Simulation summary

Cd2 Mg1 S3 (Cm), neutral missing sulfur atom (V_S) (site 2 of 6), 36 atoms per supercell, pure elements as reference | AM05 (remark: doubtful: it includes the strain energy of another functional's geometry) | formation energy 2.68 eV
disodium peroxide (Cmce), neutral fluorine in an interstitial position (F_i), supercell of 32 atoms, under oxygen-rich conditions | r2SCAN+D3(BJ) | formation energy -2.59 eV
TaVMn2Ir2Al2 (P-4m2), neutral Mn-on-Ta antisite, 32-atom cell, from the pure elements | SCAN+rVV10 (remark: doubtful: it includes the strain energy of another functional's geometry) | formation energy 2.66 eV
ordered Hf0.25Zr0.75S1.5Se0.5 (P1), neutral selenium self-interstitial (Se_i), 24 atoms per supercell, pure elements as reference | r2SCAN+D3(BJ) | formation energy 1.60 eV
Au1 K3 Se2 (R-3c), neutral missing potassium atom (V_K), 24 atoms per supercell, pure elements as reference | GGA-PBEsol | formation energy 2.88 eV
ordered Zr0.125Ti0.875N (Cmmm), neutral missing titanium atom (V_Ti) (site 2 of 4), 32 atoms per supercell, pure elements as reference | r2SCAN+rVV10 | formation energy 3.94 eV
Cr2 K2 O8 Sr1 (R-3m), neutral missing strontium atom (V_Sr), 52 atoms per supercell, pure elements as reference | r²SCAN (remark: doubtful: the cell's symmetry or starting geometry may have kept it from a lower structure) | formation energy 11.88 eV
Ba5 Ca4 Sr4 (P-1), neutral missing calcium atom (V_Ca) (site 1 of 2), 26 atoms per supercell, pure elements as reference | r²SCAN | formation energy 0.81 eV
Al5 Rh6 Ti1 (Cmmm), neutral missing aluminum atom (V_Al) (site 1 of 3), 36 atoms per supercell, pure elements as reference | HSE (remark: doubtful: it includes the strain energy of another functional's geometry) | formation energy 2.13 eV
GeSi13 (R3), neutral H interstitial, 28-atom cell, Si-rich | r²SCAN | formation energy 1.64 eV
Pd4 Sb4 Zr3 (I-42m), neutral antimony self-interstitial (Sb_i), 33 atoms per supercell, pure elements as reference | r²SCAN | formation energy 2.36 eV
Mn2 O6 Zn1 (P-31m), neutral missing manganese atom (V_Mn), 27 atoms per supercell, pure elements as reference | r²SCAN (remark: doubtful) | formation energy 9.88 eV